First-principles data

Ca2MnTiO6 [P21/c]; r²SCAN+U; highest phonon frequency ω_max: 803 cm⁻¹; average phonon frequency: 363 cm⁻¹; θD (from mean phonon frequency): 695 K; largest phonon band gap: 156 cm⁻¹; ZPE: 67.4 meV/atom; constant-volume specific heat (Cv, 298 K): 0.685 J/g·K
calcium hydride iodide (CaHI) [P4/nmm, No. 129]; r²SCAN+rVV10 and r²SCAN; electron Fröhlich coupling constant: 1.58; electron polaron binding energy: 68 meV; electron effective mass including polaronic renormalisation: 0.69 m₀; Frohlich coupling strength for holes: 2.13; binding energy of the hole polaron: 93 meV; effective mass of the hole polaron: 1.2 m₀
ordered Mg0.5Hg0.5S [P3m1, No. 156]; r²SCAN with spin–orbit coupling (remark: The undoped crystal's own electrons and holes change the coefficient by 10 μV/K or more up to 10¹⁸ per cm³ at 900 K, and the second set's often at heavier doping and lower temperature too. Those values hang on the gap, and on giving electrons and holes the same relaxation time. r2SCAN usually makes a gap too narrow. HSE06 gives these bands a gap of 1.72 eV); relaxation-time-normalized electrical conductivity of the undoped crystal parallel to the a axis at 600 K: 0.00011 ×10¹⁸ per Ω m s; relaxation-time-normalized electrical conductivity of the undoped crystal parallel to the a axis at 900 K: 0.0075 ×10¹⁸ per Ω m s; c-axis electrical conductivity per relaxation time σ/τ of the undoped material at 600 K: 7e-05 ×10¹⁸ per Ω m s; c-axis electrical conductivity per relaxation time σ/τ of the undoped material at 900 K: 0.0049 ×10¹⁸ per Ω m s
AgZn2AlSe4 [I-42m]; r²SCAN with spin–orbit coupling; relaxation-time-normalized electrical conductivity of the undoped crystal parallel to the a axis at 900 K: 0.00031 ×10¹⁸ per Ω m s; c-axis electrical conductivity per relaxation time σ/τ of the undoped material at 900 K: 0.00032 ×10¹⁸ per Ω m s